Task: estimate the hybrid DFT (HSE06) result for a (110)-oriented surface of Pd₄AuSn intermetallic in C2/m (3.6 Å film).
Answer: near-Fermi-level density of states (DOS, window half-width ≈ 0.2 eV) 0.426 states/eV per atom

Task: estimate the DFT (r2SCAN) result for the Mo_Ti defect in Ti₂TaMn intermetallic in P4/mmm (1 in 16).
Answer: substitutional energy 0.1 eV